{"compound": "KAgO2", "space_group": "C2/m, no. 12", "method": "DFT-PBEsol", "longitudinal acoustic velocity (polycrystalline average) [km s⁻¹]": 3.966, "transverse wave speed c_T in a polycrystalline solid [km s⁻¹]": 1.965, "Debye temperature Θ_D from the average sound velocity [K]": 259.3}